Calculated properties

oxygen vacancy (V_O) close to the interface between amorphous La₂O₃ and amorphous SiO₂, interface 2, depth 4.6 Å into a-SiO₂, 2 silicon neighbors
functional: TASK
remark: one site in one model; the same calculation in HSE06 missed its lab check
thermodynamic transition level ε(0/-2) relative to the valence band maximum of amorphous La₂O₃: 4.36 eV